O adatom on the mixed Si/Ti-terminated TiSi(210) surface, axes b < c < a, the most weakly bound atom of an adsorbed layer of 5.1 O atoms/nm² (5 per cell), with the others left on the surface, most stable site | rev-vdW-DF2 | largest atomic displacement in the host lattice caused by all the cell's oxygen atoms together 0.56 Å | total host strain energy E<sub>strain</sub> from all O atoms in the cell 1.81 eV
interstitial C in the Mo(100) subsurface, 1.3 C nm⁻², minimum-energy subsurface site no deeper than 2.15 Å | rev-vdW-DF2 | maximum host-atom displacement 0.68 Å | lattice distortion energy of the host 1.44 eV